compound, case, method, remark, result
gas-phase bond fission of AsOBr2 yielding AsBr2 + O, -, PBE0-D3(BJ)//ωB97X-D3(BJ), not checked against measurements, D_0 3.30 eV
amorphous InGaZnO4 (a-InGaZnO4), "O atom (bonded to 1 In, 1 Ga and 1 Zn; 3.32 Å from the defect) at an O vacancy (charge 0; the missing O was bonded to 1 In and 3 Zn; nearest metals Zn at 1.7 Å, Zn at 1.9 Å, In at 2.0 Å, Zn at 2.5 Å and Ga at 3.5 Å)", HSE06 on r²SCAN geometries, such values missed their lab check; a learned potential made the glass; it may ionize in a larger cell, C_Q(¹⁷O) 4.73 MHz
single gas-phase pair of neutral Ti and W atoms, in the lowest electronic state located, scalar-relativistic r²SCAN, -, E_HOMO at R = 1.3 Å -3.23 eV; E_HOMO at R = 1.4 Å -2.80 eV; E_HOMO at R = 1.5 Å -3.50 eV; E_HOMO at R = 1.6 Å -3.53 eV; E_HOMO at R = 1.8 Å -3.86 eV; E_HOMO at R = 2 Å -3.72 eV
"SiO2(101) (α-cristobalite, OSiMe3: 2.4 nm⁻², OH: 2.4 nm⁻²)", "C atom (in a molecule with no bond to the surface; bonded to 3 H and C; 3.3 Å above the adsorbate-free surface's top heavy atom) of intact adsorbed acetylacetone (enol), coverage 0.61 × 10¹⁴ cm⁻²", r²SCAN+rVV10, "one of several forms of this termination; at best metastable, as a reacted form is lower", d_C-H 1.09 angstrom; interatomic distance between bonded C atoms 1.48 angstrom